At the MACE-MPA-0+D3(BJ) (machine-learned potential) level, BaSr2SnO (P4/mmm, No. 123) shows a polycrystalline shear modulus in the Voigt-Reuss-Hill approximation of 34.17 GPa, a polycrystalline Young's modulus (Hill) of 82.60 GPa, an elastic stiffness constant C11 of 86.34 GPa, an elastic stiffness constant C12 of 32.33 GPa, an elastic stiffness constant C13 of 23.61 GPa and an elastic stiffness constant C33 of 93.43 GPa.
According to PET-OMat-S (machine-learned potential), Hf2FeN (P63/mmc) has a mean atomic volume of 14 Å³/atom.